Formula; Space group; System; Method; Remark; Result
tetragonal Er-Zr-Bi compound ErZrBi; P4/nmm; -; LDA (VWN); -; magnetic moment 0.77 μ_B/atom
Lu2AlNbO7; Cm; -0.8% biaxial strain in the (001) plane; r2SCAN; doubtful; directionally averaged hole effective mass (harmonic mean) 3.098 m_0
triclinic C8H12N4; P-1; -; PBEsol+D3; doubtful; average electron effective mass 4.45 m_0
orthorhombic cesium gold germanide Cs3AuGe4; Pmmn; ε_biax = +1.2% in the (001) plane; HSE06@PBE; -; calculated band gap 1.31 eV
cubic NaRb2NF6; Fm-3m; -; SevenNet-0 (machine-learned potential); -; formation enthalpy -1.58 eV per atom
orthorhombic Al3In2P4Sb; Imm2; -; PBEsol; without LO-TO splitting; highest phonon wavenumber at q = 0 (without LO–TO splitting) 431 cm-1
orthorhombic niobium ruthenium iridium oxide Nb2RuIrO8; Imm2; ε_biax = +0.5% in the (001) plane; MACE-MPA-0 (machine-learned potential); -; "energy difference ΔE with respect to the unstrained lattice 0.491 meV per atom; half-trace of the in-plane stress tensor (compression negative) 1.358 GPa"
tetragonal lead cadmium telluride Pb4CdTe5; I4/mmm; +2% biaxial strain parallel to (001), zero out-of-plane strain; PBEsol; -; "energy difference ΔE with respect to the unstrained lattice 8.980 meV per atom; half-trace of the in-plane stress tensor (compression negative) 2.148 GPa"